DFT results

| Compound | Space group | Method | Result |
|---|---|---|---|
| rhombohedral PbNpP2O8 | R-3 | r2SCAN+U | magnetic polarization J 0.22 T |
| CaBiCrO5 | P21/c | r2SCAN+U | magnetic polarization J 0.092 T |
| tetragonal Ni15Fe4Si | P4/mmm | r2SCAN | magnetic polarization J 1.20 T; spin polarisation at the Fermi level -54 % |
| rhombohedral Mn4SrO8 | R-3m | r2SCAN+U | magnetic polarization J 0.28 T; spin polarisation at the Fermi level 17 % |
| Li3CeU2S6 | C2/m | r2SCAN | magnetic polarization J 0.31 T; spin polarisation at the Fermi level 100 % |
| orthorhombic RuCrAs2 | Pmn2_1 | r2SCAN | magnetic polarization J 0.51 T; spin polarisation at the Fermi level -15 % |
| AgPdF6 | Cc | r2SCAN | magnetic polarization J 0.11 T |
| cubic NiMgEuH4 | P2_13 | r2SCAN | magnetic polarization J 1.05 T |